A missing Al atom next to N in an interstitial position in trigonal Al3Cu2 (P-3m1, No. 164) (vacancy on the 2d Al site, in a hole beside the vacant site) was studied in PBEsol (remark: not checked against measurements; a lower pair with a displaced host atom isn't counted; only metastable, as the same atoms are lower as a pair), where its formation energy relative to the most stable N site in the extreme Cu-rich limit, where a native defect has zero formation energy equals 1.27 eV, its formation energy relative to the most stable N site in the extreme Al-rich limit, where a native defect has zero formation energy equals 1.85 eV and its formation energy relative to the most stable N site, at the midpoint of the chemical potential range equals 1.51 eV.